Computed values

triclinic Zr3S2Te3Se (space group P1) was studied in rev-vdW-DF2, where its density of states within about 0.4 eV of the Fermi energy equals 0.237 states/eV per atom and its ΔE_mix vs. R3 Zr3S2Se4 and R3 Zr3S2Te4 equals 6.357 meV atom⁻¹.

Within DFT (LDA), Nb3W3PtAl (space group R3) is found to have a density of states within about 0.4 eV of the Fermi energy of 1.029 states/eV per atom.